DFT results

Task: estimate the rev-vdW-DF2 result for the band of the bend of SiH bonded to Ge and two Si (2 modes per cell) at the reacting site before the step H* + H* → H2(g) (at two bonded surface atoms (Ge-H and Ge-H)) on Si(110)–H surface (1.3 nm² cell) (remark: not checked against measurements).
Answer: infrared intensity I⊥ (per cell, field perpendicular to the surface plane) 1.0 km/mol

Q: What does rev-vdW-DF2 give for the band of the bend of OH bonded to Si (mixed with the Si-O stretch of OH bonded to Si; motion of the slab's own bonds; the 3rd highest in wavenumber of 3 such; one mode per cell) at the reacting site after the step O-H* + SiH3(NiPr2) → O-SiH3* + HNiPr2 on amorphous SiO₂ surface model (OH coverage = 4.1 nm⁻²) (1.5 nm² cell) (remark: not checked against measurements; one small patch, and a learned potential made the glass; the product may have lower forms; less sure, as it couples to atoms that were held)?
A: The infrared intensity I⊥ (per cell, field perpendicular to the surface plane) is 36 km/mol.

Task: estimate the rev-vdW-DF2 result for the band of the bend of NH bonded to two Si (mixed with the antisymmetric Si-N stretch of NH bonded to two Si; one mode per cell) at the reacting site after the step N-H* + Hf(NMe2)4 → N-Hf(NMe2)3* + HNMe2 on β-Si₃N₄(0001) surface terminated with 6.0 NH₂ and 6.0 NH per nm² (1.5 nm² cell) (remark: not checked against measurements; the product may have lower forms).
Answer: infrared intensity I⊥ (per cell, field perpendicular to the surface plane) 17 km/mol